First-principles data

h-BN (P63/mmc), aluminum–oxygen complex (Al_B–O_N), at the measured lattice, charge +1, atom: N with 2 B at 1.40 to 1.42 Å and 1 Al at 1.74 Å, 1.7 Å from the defect; PBEsol ΔSCF on r2SCAN geometries (remark: such values missed their lab check); binding-energy shift of the N 1s photoemission peak from its position in the defect-free material: -0.25 eV
Mo(110)/wz-Al0.67Sc0.33N(0001)/Mo(110) heterostructure under short-circuit conditions, 8 cation planes thick, ordered alloy with zigzag chains of the rarer cation, bcc Mo strained to fit the film, abrupt single-domain model, with Ta in place of the metal of the electrode's first plane at its top interface, polarized away from the top interface, at the interface that the polarization points away from; r2SCAN+rVV10 (remark: not checked against measurements); d(outermost film cations–first electrode plane): 2.62 Å; buckling of the first electrode layer: 0.76 Å; net Bader charge on the half of the electrode adjacent to the interface: 4.57 e/nm²; average net charge on the film's outermost nitrogen atoms from Bader analysis: -2.10 e; z(outermost N) − z(outermost cations) in the film (z pointing outward): 0.85 Å
diamond cubic Si (Fd-3m), C on Si's site next to S on Si's site, net spin 1 μB at charge +1 and 0 μB at charge 0; HSE06 (remark: from an extrapolated curve; such barriers missed their lab check, and real ones can be far lower); classical hole capture barrier at charge 0 from the configuration coordinate diagram: 0.28 eV
Si0.5Ge0.5(100), dimers OH-terminated on Si and H-terminated on Ge, alternating sides along the row, band of the Si-O stretch of OH bonded to Si (mixed with the bend of OH bonded to Si; motion of the slab's own bonds; the higher in wavenumber of 2 such; 3 modes per cell), 1.2 nm² per periodic cell; r2SCAN+rVV10 (remark: one random arrangement of the alloy); position of the band's lowest-lying mode in the harmonic approximation: 882 1/cm; highest harmonic normal-mode frequency within the band: 888 1/cm
gaseous CuCl(N2), name: chloro(dinitrogen)copper; binary-encounter-Bethe (BEB) theory on G0W0 levels//ωB97X-D3(BJ) (remark: not checked against measurements); Maxwellian electron-impact ionization rate coefficient at Te = 2 eV: 2.4e-16 m³/s; Maxwellian electron-impact ionization rate coefficient at Te = 3 eV: 1.9e-15 m³/s; Maxwellian electron-impact ionization rate coefficient at Te = 5 eV: 1.1e-14 m³/s; Maxwellian electron-impact ionization rate coefficient at Te = 10 eV: 5.9e-14 m³/s
amorphous oxide of Ga and Zn in the atomic ratio 1:5, Zn atom (bonded to 4 O; to 5 O without the defect; 3.17 Å from the defect) at an O vacancy holding two H (charge +2; as one H on metal and a hydroxyl; the missing O was bonded to 1 Ga and 3 Zn; nearest metals Ga at 1.7 Å, Zn at 2.1 Å, Zn at 2.1 Å, Zn at 2.3 Å and Zn at 3.4 Å); LAK on r2SCAN geometries (remark: such values missed their lab check; a learned potential made the glass); ⁶⁷Zn C_Q: -16.5 MHz
the reaction W(CH3)6* + O* → W(CH2)(CH3)5* + OH* on W(110); harmonic transition-state theory on RPBE//rev-vdW-DF2; log10 of the forward rate constant in s⁻¹ at 200 °C, per site at unit coverages: -1.2; log10 of the forward rate constant in s⁻¹ at 300 °C, per site at unit coverages: 1.1; log10 of the forward rate constant in s⁻¹ at 400 °C, per site at unit coverages: 2.7; log10 of the site-normalized backward rate constant in s⁻¹ at unit coverages, 300 °C: -2.4
amorphous In-Ga-Zn-O (In:Ga:Zn = 5:1:3), O atom (bonded to 1 Ga and 2 Zn at 1.89 to 1.95 Å), quenched structure 6, no defects; LAK on r2SCAN geometries (remark: such values missed their lab check; a learned potential made the glass); ¹⁷O quadrupole coupling constant (C_Q): 3.87 MHz
amorphous In-Ga-Zn-O (In:Ga:Zn = 3:2:1), O atom (bonded to 2 In and 2 Ga; to 2 In and 1 Ga without the defect; 3.15 Å from the defect) at an O vacancy holding one H (charge -1; as H on metal; the missing O was bonded to 2 In, 1 Ga and 1 Zn; nearest metals Ga at 2.1 Å, In at 2.1 Å, Zn at 2.5 Å, In at 2.5 Å and In at 3.6 Å); LAK on r2SCAN geometries (remark: such values missed their lab check; a learned potential made the glass; metals trap two of the electrons, and in HSE06 such forms are almost never as stable as charge +1; includes a lasting rearrangement of the glass); ¹⁷O quadrupole coupling constant (C_Q): 2.95 MHz
aqueous cleavage of the Si-O bond of Si(NH2)(OH)2-OSiH3 (a cluster model of silicon oxynitride) by HO2⁻ (keeping its O-O bond), associative pathway, 3 additional explicit waters, etchant concentration 1 mol/L; DLPNO-CCSD(T)/CBS//B3LYP-D4 plus ωB97M-V/SMD solvation (remark: this method missed its lab check; the change with temperature is unreliable); log₁₀(k_TST/s⁻¹) per bond (80 °C, [etchant] = 1 M): 4.4
bare Ge(100) slab with p(2×2) dimer buckling, surface Ge atom (bonded to 3 Ge, and to N of the adsorbate; 0.5 Å below the adsorbate-free surface's top heavy atom; one of 2 alike) beside the adsorbed product of the step Zr(NMe2)4 → Zr(NMe2)3* + NMe2*, adsorbed at a surface density of 0.78 × 10¹⁴ per cm²; r2SCAN+rVV10 (remark: the product may have lower forms); lower end of the Ge–Ge bond-length range: 2.45 Å; length of the longest germanium–germanium bond: 2.50 Å; germanium–nitrogen bond distance to the adsorbate: 1.88 Å
the reaction Si3H8* → SiH3SiH2* + SiH3* on Ni-terminated δ-Ni2Si(100) (axes b < a < c) precovered with 2.9 PF3 per nm², 1.05 nm² cell; rev-vdW-DF2 (remark: the layer rearranges into a higher form than its reference, and a lower one may exist; the barrier may be too low, as DFT didn't follow the whole path); stretched Si–Si distance of the dissociating bond in the transition state: 3.66 Å; ν‡ (magnitude of the imaginary frequency, fixed slab): 32 1/cm; transition-state net Bader charge of the adsorbate: 0.19 e; ZPE correction to Ea,fwd: -0.03 eV
decomposition of CH3C(O)CC(CH3)O* to CH3CCC(CH3)O* + O* on Al/Rh-terminated RhAl(110) preloaded with 5.9 O/nm², slab cell with a surface area of 1.01 nm²; rev-vdW-DF2 (remark: the surface itself rearranges); C-O bond length in the transition state (breaking bond): 1.79 Å; ν‡ (magnitude of the imaginary frequency, fixed slab): 374 1/cm; transition-state net Bader charge of the adsorbate: -1.99 e; ZPE correction to Ea,fwd: -0.07 eV
vacant O site in amorphous In–Si oxide (In:Si = 5:1), mean across sites; HSE06 (relaxed in HSE06) (remark: a learned potential made the glass; not checked against measurements); lowest single-hop barrier, charge +2, vacancy moving: 0.71 eV
HfF4(100) with one added HfF4 unit, reaction HfI2* + 2 F* → HfF2I2(g) at the added Hf atom (originally bonded to 6 F), 1.52 nm² cell; RPBE//r2SCAN+rVV10 (remark: not checked against measurements); ΔE_des of the etch product: -0.41 eV
bare Ni(111), ordered monolayer of the sulfonic acid C8H18O3S (R-SO3H → RSO3* + ½ H2, R = octyl), 3.21 molecules per nm², 1 per cell; rev-vdW-DF2 (remark: not checked against measurements); ΔE_rxn per molecule (vs uncoated surface + gas, negative if favourable): -1.65 eV; areal reaction energy ΔE/A (uncoated surface and gas as reference, ΔE < 0 favorable): -5.3 eV/nm²; WF of the uncoated surface: 5.36 eV